formula; space group; case; theory; remark; result
Mg3Zn3S4Se2; P3m1; substitutional Sb impurity at the Zn site (site 2 of 3), 1 of 12 replaced; LDA; doubtful: the moment doesn't fit the electron count, so bands are partly filled on this k-mesh; "net spin moment of the cell 0.777 μB; largest spin moment on one atom 0.205 μB"
CdZn3Se2Te2; Amm2; neutral Cd vacancy, 32-site supercell; mBJ; -; "net spin moment of the cell 0.000 μB; largest spin moment on one atom 0.000 μB"
Te4O9; R-3; Hf substituting for Te (6-fold site), 1 in 16; r2SCAN+rVV10; -; "net spin moment of the cell 2 μB; largest spin moment on one atom 0.155 μB"
K4Ta3BiO12; Im-3m; neutral Ta vacancy, 40-site supercell; HSE; -; net spin moment of the cell 5 μB
HfTi2SiO8; Cmm2; neutral O vacancy (next to 1 Hf and 2 Ti), 48-site supercell; r²SCAN; doubtful: the cell isn't fully relaxed; "net spin moment of the cell 2 μB; largest spin moment on one atom 0.624 μB"
tetragonal germanium dioxide; -; substitutional Be impurity at the Ge site, 1 of 8 replaced; LDA; doubtful: the moment doesn't fit the electron count, so bands are partly filled on this k-mesh; "net spin moment of the cell 0.783 μB; largest spin moment on one atom 0.066 μB"
layered lithium niobite; -; substitutional Mn impurity at the Li site, x_Mn = 12.5%; r2SCAN+rVV10; -; "net spin moment of the cell 4.002 μB; largest spin moment on one atom 4.210 μB"
MnZn2O3; Cc; neutral Zn vacancy (site 2 of 2), 36-site supercell; r2SCAN+rVV10; -; "net spin moment of the cell 2 μB; largest spin moment on one atom 4.126 μB"
Na2MnTeO6; R3; substitutional Fe impurity at the Mn site, 1 of 4 replaced; GGA-PBEsol; -; "net spin moment of the cell 11 μB; largest spin moment on one atom 2.485 μB"
wadsleyite-type zinc silicate; -; substitutional Cu impurity at the Zn site (site 2 of 3), 1 of 8 replaced; AM05; -; "net spin moment of the cell 1 μB; largest spin moment on one atom 0.588 μB"
SrTa2V2O11; Cm; substitutional Zr impurity at the vanadium site (site 2 of 2), 1 of 4 replaced; BLYP; -; "net spin moment of the cell 1 μB; largest spin moment on one atom 0.727 μB"
PdSi7O16; P1; intermediate pair; r²SCAN; -; "net spin moment of the cell 2 μB; largest spin moment on one atom 0.749 μB"
Zr3N4; R-3m; neutral Zr vacancy (6-fold site), 28-atom cell; BEEF-vdW; doubtful: the moment doesn't fit the electron count, so bands are partly filled on this k-mesh; "net spin moment of the cell 2.585 μB; largest spin moment on one atom 0.197 μB"
Mg3BN3; P63/mmc; As substituting for Mg (4-fold site), 1 in 18; vdW-DF2; doubtful: the moment doesn't fit the electron count, so bands are partly filled on this k-mesh; "net spin moment of the cell 0.875 μB; largest spin moment on one atom 0.273 μB"
HgZn7S7Te; Pm; neutral Zn vacancy (site 1 of 7), 32-site supercell; GGA-PBEsol; doubtful: the moment doesn't fit the electron count, so bands are partly filled on this k-mesh; "net spin moment of the cell 0.720 μB; largest spin moment on one atom 0.129 μB"
Ti5Pt4NiGe5; Cm; neutral Ge vacancy (site 2 of 5), 45-site supercell; AM05; doubtful: the moment doesn't fit the electron count, so bands are partly filled on this k-mesh; "net spin moment of the cell 0.856 μB; largest spin moment on one atom 0.101 μB"